Simulation summary

- amorphous HfO2 with 6.7 F per nm², surface Hf atom (bonded to 4 O and 2 F, and to O of the adsorbate; 3.3 Å below the adsorbate-free surface's top heavy atom) beside intact adsorbed H2O2, coverage 0.84 per nm²: r²SCAN on r²SCAN+rVV10 geometries (remark: one small patch, and a learned potential made the glass; the surface is metastable, as it has a lower form; a bond of the surface opens) Bader effective charge of hafnium in the ground state 2.68 e, final-state partial charge on Hf from Bader analysis, including the charge of the core hole 2.84 e